DFT results

According to HSE06, the (100) surface of Rb3Mn2Br7 (I4/mmm) (7.9 Å film) (remark: not the ground state) has an ionization potential of 5.58 eV.